## trigonal ZnS (zinc sulfide) [P3m1]
r2SCAN results
hole–LO-phonon Fröhlich coupling αh: 1.19
binding energy of the hole polaron: 51 meV

## P42/mbc PdSe(001) on Pm-3m CsCl(100)
r2SCAN+rVV10 results
interface separation energy: 0.33 J m⁻²

## Ti2TaMo2 [R-3m]
r2SCAN results
universal elastic anisotropy index: 0.29

## Zr3PdS [Cmcm]
r2SCAN results
spectral width of the indefinite-permittivity range: 0.00 eV

## triclinic Na₃GdF₇ [P1]
r2SCAN results
effective mass of electrons along the ab-plane normal: 1.4 mₑ

## 2H-silver gallium oxide [P6₃/mmc]
r2SCAN+SOC results
remark: The undoped crystal's own electrons and holes change the coefficient by 10 μV/K or more up to 10¹⁸ per cm³ at 900 K, and the second set's often at heavier doping and lower temperature too. Those values hang on the gap, and on giving electrons and holes the same relaxation time. r2SCAN usually makes a gap too narrow. HSE06 gives these bands a gap of 2.05 eV
equilibrium electron-hole pair density of the undoped crystal at 600 K: 2.9e+15 per cm³

## Cu2O [P21/m]
HSE06+SOC results
lowest principal conductivity over scattering time at 300 K without doping: 0.00044 ×10¹⁸ per Ω m s
lowest principal conductivity over scattering time at 600 K without doping: 0.039 ×10¹⁸ per Ω m s
lowest principal conductivity over scattering time at 900 K without doping: 0.22 ×10¹⁸ per Ω m s

## rhombohedral La₃Co₇Cu₂ [R3̄m]
r2SCAN+SOC results
magnetocrystalline anisotropy constant: 0.78 MJ/m³
magnetic anisotropy ΔE: 0.13 meV per magnetic atom